Computed values

melt-quenched amorphous InGaZnO4 (quench rate 270 K/ps), O atom (bonded to 3 In and 1 Zn at 2.10 to 2.28 Å), undefected host, quenched structure no. 2 / LAK on r2SCAN geometries (remark: such values missed their lab check; a learned potential made the glass) / ¹⁷O C_Q -3.18 MHz